r²SCAN gives Li$_{2}$Mg$_{2}$SiTe (0001) (R$\bar{3}$m, no. 166) a surface energy per unit area of 0.39 J/m².
r²SCAN predicts that BeGeN$_{2}$ (100) (Pmc2$_{1}$, no. 26) has a surface energy per unit area of 2.51 J/m².
r2SCAN+rVV10 predicts that Ta$_{3}$W$_{4}$GeSi$_{13}$ (110) (I4mm, no. 107) has a surface energy per unit area of 2.62 J/m².
r²SCAN predicts that Be$_{3}$AlAsTe$_{3}$ (110) (Pmn2$_{1}$, no. 31) has a surface energy per unit area of 0.27 J/m².
r2SCAN+rVV10 gives Rb$_{4}$Ba$_{3}$Bi(CO$_{3}$)$_{4}$SeF$_{3}$ (010) (Pmm2, no. 25) a surface energy per unit area of 0.28 J/m².
r2SCAN+U gives NiV$_{2}$O$_{6}$ (100) (C2/c, no. 15) a surface energy per unit area of 0.60 J/m².
r2SCAN+rVV10 gives ordered Hg$_{0.2}$Zn$_{0.8}$Te (100) (P2$_{1}$, no. 4) a surface energy per unit area of 0.34 J/m².
r²SCAN gives C15 LaMg$_{2}$ (211) a surface energy per unit area of 0.90 J/m².
r²SCAN predicts that PbO (010) (Ibam, no. 72) has a surface energy per unit area of 0.14 J/m².
r²SCAN gives YZr$_{2}$B$_{6}$ (10$\bar{1}$3) (P6/mmm, no. 191) a surface energy per unit area of 2.59 J/m².
r²SCAN gives Fe$_{8}$NiPd$_{3}$ (110) (P4/mmm, no. 123) a surface energy per unit area of 2.12 J/m².
r2SCAN+rVV10 gives BiIn$_{2}$Te$_{4}$ (110) (I4/m, no. 87) a surface energy per unit area of 0.32 J/m².
r2SCAN+rVV10 gives MgAl$_{2}$Te$_{4}$ (101) (I$\bar{4}$, no. 82) (remark: may be polar) a surface energy per unit area of 0.52 J/m².
r2SCAN+rVV10 predicts that CsI$_{2}$Cl$_{5}$ (110) (P$\bar{1}$, no. 2) has a surface energy per unit area of 0.15 J/m².
r²SCAN predicts that Na$_{4}$Ag$_{3}$Al$_{10}$Si$_{4}$ (001) (I4/mmm, no. 139) has a surface energy per unit area of 0.28 J/m².
r2SCAN+rVV10 gives γ-S (010) (P2/c, no. 13) a surface energy per unit area of 0.13 J/m².